{"compound": "triclinic NaHHfF6", "space_group": "P1", "method": "HSE06", "elastic-constant Debye temperature T_D [K]": 195.7}
{"compound": "tetragonal scandium tantalum oxide (ScTaO4)", "space_group": "I-4m2", "method": "PBEsol", "elastic-constant Debye temperature T_D [K]": 427.8}
{"compound": "Al4SiO8", "space_group": "C2/m", "method": "PBEsol", "elastic-constant Debye temperature T_D [K]": 867.6}
{"compound": "orthorhombic Ti2WAl5 intermetallic", "space_group": "Pmm2", "method": "HSE06", "elastic-constant Debye temperature T_D [K]": 495.3}
{"compound": "CuAl2PS2", "space_group": "I-4m2", "method": "PBEsol", "elastic-constant Debye temperature T_D [K]": 435.0}
{"compound": "rhombohedral potassium cadmium tin bromide (K2CdSnBr6)", "space_group": "R3", "method": "r²SCAN", "elastic-constant Debye temperature T_D [K]": 139.3}
{"compound": "orthorhombic ordered LaGe0.5Si0.5", "space_group": "Pmc21", "method": "PBEsol", "elastic-constant Debye temperature T_D [K]": 291.1}
{"compound": "MgZn7S6O2", "space_group": "P3m1", "method": "SevenNet-l3i5 (machine-learned potential)", "elastic-constant Debye temperature T_D [K]": 336.1}
{"compound": "orthorhombic InGa2P2As", "space_group": "Imm2", "method": "PET-OMAD-S (machine-learned potential)", "elastic-constant Debye temperature T_D [K]": 319.6}
{"compound": "monoclinic MnZnP2O7", "space_group": "C2", "method": "PBEsol", "elastic-constant Debye temperature T_D [K]": 496.5}
{"compound": "trigonal rubidium potassium sodium antimonide (RbK3Na2Sb2)", "space_group": "P3m1", "method": "PBEsol", "elastic-constant Debye temperature T_D [K]": 184.3}
{"compound": "rhombohedral lithium yttrium telluride (LiYTe2)", "space_group": "R3m", "method": "rVV10", "elastic-constant Debye temperature T_D [K]": 96.83}
{"compound": "tetragonal lithium thallium gallium selenide (Li2TlGaSe4)", "space_group": "I-4", "method": "PBEsol", "elastic-constant Debye temperature T_D [K]": 189.8}
{"compound": "monoclinic TiGeP2O", "space_group": "Cc", "method": "CAM-B3LYP+SOC", "elastic-constant Debye temperature T_D [K]": 293.7}
{"compound": "tetragonal Ba2MgS2Cl2", "space_group": "I4/mmm", "method": "PBEsol", "elastic-constant Debye temperature T_D [K]": 248.5}
{"compound": "IrPt", "space_group": "R-3m", "method": "PBEsol", "elastic-constant Debye temperature T_D [K]": 350.8}